| compound | case | functional | remark | result |
|---|---|---|---|---|
| MoOCl<sub>4</sub>* → MoOCl<sub>3</sub>* + Cl* on Mo(110) with 8.0 × 10¹⁴ Cl atoms/cm² present beforehand | lateral cell area: 1.12 nm² | RPBE//rev-vdW-DF2 | the layer rearranges into a higher form than its reference, and a lower one may exist; an adsorbed state may be short-lived; only an estimate, as no saddle converged; the reactant is unbound in this method, so this means little; the top lies below the separated reactants or products | activation barrier relative to the adsorbed reactant -0.92 eV |
| CH<sub>3</sub>CH<sub>2</sub>CH* dissociation to CH<sub>3</sub>CH<sub>2</sub>C* and H* on NiSi(010) with mixed Ni/Si termination (indexed with b < a < c) | - | r2SCAN+rVV10//rev-vdW-DF2 | the same calculation in rev-vdW-DF2 missed its lab check | activation barrier relative to the adsorbed reactant 0.90 eV |
| SiIN(C(CH<sub>3</sub>)(NCH<sub>3</sub>))(CH<sub>3</sub>)* → SiN(C(CH<sub>3</sub>)(NCH<sub>3</sub>))(CH<sub>3</sub>)* + I* on the Ni-terminated δ-Ni<sub>2</sub>Si(100) surface (b < a < c) | - | rev-vdW-DF2 | this method missed its lab check; an adsorbate has partly split | activation barrier relative to the adsorbed reactant 0.05 eV |
| reaction Ti(cyclo[CCHCHCHCH])(N(CH3)2)3* → Ti(N(CH3)2)3* + cyclo[CCHCHCHCH]* on Al-terminated γ-TiAl(110) | - | r2SCAN+rVV10//rev-vdW-DF2 | the same calculation in rev-vdW-DF2 missed its lab check; the energy of spin polarization is rev-vdW-DF2's; a lower path, on which other bonds change too, may exist; the barrier may be too low, as DFT didn't follow the whole path; the slab's lower magnetic state isn't used | activation barrier relative to the adsorbed reactant 0.60 eV |
| reaction TiBr4* → TiBr3* + Br* on Si-terminated C54-TiSi2(111) precovered with 8.8 Br per nm² | lateral cell area: 1.36 nm² | rev-vdW-DF2 | this method missed its lab check on clean surfaces' barriers; the surface itself rearranges; it may split as it lands; the layer has a lower arrangement that the search missed; the barrier may be too high, as the path starts above the reactants' lowest state; the layer rearranges into a higher form than its reference, and a lower one may exist; the search may have missed a lower arrangement of the layer; may include a further rebuilding of the surface; the layer is metastable; DFT didn't follow the whole path | activation barrier relative to the adsorbed reactant 2.68 eV |
| elementary step Ru(PF<sub>3</sub>)<sub>3</sub>* → Ru(PF<sub>3</sub>)<sub>2</sub>* + PF<sub>3</sub>* on the Ru/Si-terminated (110) surface of RuSi in the CsCl structure type | - | rev-vdW-DF2 | this method missed its lab check | activation barrier relative to the adsorbed reactant 0.92 eV |
| loss of one H atom from adsorbed HCOOH to the Rh(111) surface, leaving HCOO* and H*, at a CO precoverage of 9.9 per nm² | lateral cell area: 1.01 nm² | rev-vdW-DF2 | this method missed its lab check on clean surfaces' barriers; the barrier may be too high, as the path starts above the reactants' lowest state | activation barrier relative to the adsorbed reactant 0.97 eV; activation energy of the reverse reaction from the separately adsorbed products 0.63 eV |
| decomposition of surface-bound CCO to surface-bound C2 and oxygen adatom on Ir(111) | - | r2SCAN+rVV10//rev-vdW-DF2 | the same calculation in rev-vdW-DF2 missed its lab check | activation barrier relative to the adsorbed reactant 3.16 eV |
| elementary step CH<sub>3</sub>CCH* → CH<sub>3</sub>CC* + H* on the Si-terminated (011) surface of PtSi (axes b < a < c) | - | optB88-vdW//rev-vdW-DF2 | the same calculation in rev-vdW-DF2 missed its lab check | activation barrier relative to the adsorbed reactant 2.01 eV; E<sub>TS</sub> relative to the gas-phase reactant -0.21 eV |
| CHOH* fragmentation step giving CH* + OH* on a CoAl(110) slab with an Al/Co mixed termination | - | optB88-vdW//rev-vdW-DF2 | the same calculation in rev-vdW-DF2 missed its lab check | activation barrier relative to the adsorbed reactant 0.01 eV |
| decomposition of surface-bound SiHCl<sub>2</sub> to surface-bound SiCl<sub>2</sub> and hydrogen adatom on Cu(111) | - | rev-vdW-DF2 | this method missed its lab check | activation barrier relative to the adsorbed reactant 0.23 eV |
| decomposition of surface-bound COOH to surface-bound COH and oxygen adatom on Pt(111) | - | RPBE//rev-vdW-DF2 | - | activation barrier relative to the adsorbed reactant 2.45 eV |
| CH<sub>3</sub>CCHCCH<sub>3</sub>* → CH<sub>3</sub>CCHCCH<sub>2</sub>* + H* on Co/Si-terminated CoSi(100) | - | RPBE//rev-vdW-DF2 | - | activation barrier relative to the adsorbed reactant 0.30 eV |
| the reaction CH3CH* → CH3C* + H* on Ni(111) | - | rev-vdW-DF2 | this method missed its lab check | activation barrier relative to the adsorbed reactant 0.15 eV |
| CH<sub>3</sub>CHCH* → CH<sub>2</sub>CHCH* + H* on Hf/N-terminated HfN(100) | - | optB88-vdW//rev-vdW-DF2 | the same calculation in rev-vdW-DF2 missed its lab check; the program warned about an electronic state | activation barrier relative to the adsorbed reactant 1.17 eV |
| the reaction CH3NC(CH3)NCH* → CH3NC(CH3)N* + CH* on Al-terminated RuAl(100) | - | optB88-vdW//rev-vdW-DF2 | the same calculation in rev-vdW-DF2 missed its lab check | activation barrier relative to the adsorbed reactant 0.97 eV |
| CH<sub>2</sub>CHCC* → CHCHCC* + H* on Al/Ir-terminated IrAl(110) | - | RPBE//rev-vdW-DF2 | - | activation barrier relative to the adsorbed reactant 0.44 eV |
| transformation of surface-bound MoO<sub>2</sub>(NH<sub>3</sub>) into surface-bound MoO(NH<sub>2</sub>)(OH) on the Mo/N-terminated (001) facet of β-phase Mo<sub>2</sub>N | - | optB88-vdW//rev-vdW-DF2 | the same calculation in rev-vdW-DF2 missed its lab check | activation barrier relative to the adsorbed reactant 1.13 eV |
| cyclo[C(CH)CHCHCHCH]_ads → cyclo[C(C)CHCHCHCH]_ads + H_ads at the ruthenium (0001) surface | - | optB88-vdW//rev-vdW-DF2 | the same calculation in rev-vdW-DF2 missed its lab check | activation barrier relative to the adsorbed reactant 0.42 eV |
| the reaction Al(N(CH3)2)F2* → Al(N(CH3)2)F* + F* on Al/Ni-terminated NiAl(110) | - | r2SCAN+rVV10//rev-vdW-DF2 | the same calculation in rev-vdW-DF2 missed its lab check | activation barrier relative to the adsorbed reactant 0.94 eV; E<sub>TS</sub> relative to the gas-phase reactant -1.66 eV |
| CH<sub>2</sub>CHC(ads) → CHCHC(ads) + H(ads) on Al-terminated Al<sub>3</sub>Ti(110) | - | rev-vdW-DF2 | this method missed its lab check | activation barrier relative to the adsorbed reactant 1.31 eV |
| the reaction Ta(NH3)Cl* → TaCl* + NH3* on N-terminated ε-TaN(10-11) | - | RPBE//rev-vdW-DF2 | - | activation barrier relative to the adsorbed reactant 0.57 eV |
| the reaction CCHCHCHC* → CHCHCHC* + C* on Al/Sc-terminated Al3Sc(111) | - | optB88-vdW//rev-vdW-DF2 | the same calculation in rev-vdW-DF2 missed its lab check | activation barrier relative to the adsorbed reactant 1.25 eV |
| cyclo[C(CH<sub>2</sub>CH<sub>3</sub>)(SiI)CHCHCHCH](a) → cyclo[C(CH<sub>2</sub>CH<sub>3</sub>)(Si)CHCHCHCH](a) + I(a) step on a CoSi<sub>2</sub>(111) slab with Si termination | - | RPBE//rev-vdW-DF2 | the saddle has no imaginary mode on a rigid slab; an earlier saddle may be higher | activation barrier relative to the adsorbed reactant 0.16 eV |